Q: What does r²SCAN+rVV10 with HSE06 band edges give for Fm-3m ScAs(100) on I4/mmm Sr2TiO4(001), fit 2 (remark: this method failed a lab check: a barrier's change between two metals on one substrate)?
A: The electron barrier is 0.358 eV and the hole barrier is 3.18 eV.

Q: What does r²SCAN+rVV10 with HSE06 band edges give for fcc Ag (111)/SiO2 (001) [I-42d], coincidence cell 3 (remark: this method failed a lab check: a barrier's change between two metals on one substrate)?
A: The electron barrier is 3.74 eV and the hole barrier is 4.09 eV.
Experimentally, Ag on SiO2 has a Schottky barrier for electrons of 4.2 eV (metal Fermi level to SiO2 conduction band edge, MOS structure).

Task: estimate the r²SCAN with HSE06 band edges result for an YAs/CdTe (110) stack (remark: this method failed a lab check: a barrier's change between two contacts on one III–V crystal; this method failed a lab check: a barrier's change between two nitrides or other such compounds on Si or Ge).
Answer: electron barrier 0.0822 eV and hole barrier 1.16 eV

Q: What does r²SCAN+rVV10 with HSE06 band edges give for orthorhombic Cu2SnTe3 (010)/tetragonal Ba2CaWO6 (112) (remark: this method failed a lab check: a barrier's change between two metals on one substrate)?
A: The electron barrier is 0.874 eV and the hole barrier is 3.37 eV.

Q: What does r²SCAN+rVV10 with HSE06 band edges give for cubic YP (100)/cubic GaP (100), coincidence cell 2 (remark: this method failed a lab check: a barrier's change between two metals on one substrate)?
A: The electron barrier is 1.99 eV and the hole barrier is 0.225 eV.

Task: estimate the r²SCAN+rVV10 with HSE06 band edges result for cubic TiN (100)/tetragonal BiOCl (001) (remark: this method failed a lab check: a barrier's change between two metals on one substrate).
Answer: electron barrier -0.509 eV and hole barrier 3.87 eV

Q: What does r²SCAN+rVV10 with HSE06 band edges give for tetragonal FePt (101)/hexagonal BeO (0001)A (remark: this method failed a lab check: a barrier's change between two metals on one substrate)?
A: The electron barrier is 4.90 eV and the hole barrier is 4.70 eV.

Q: What does r²SCAN+rVV10 with HSE06 band edges give for rock-salt NdS (100)/rhombohedral RbLuSe2 (11-20), coincidence cell 2 (remark: this method failed a lab check: a barrier's change between two metals on one substrate; 4f levels left out)?
A: The electron barrier is 0.283 eV and the hole barrier is 2.37 eV.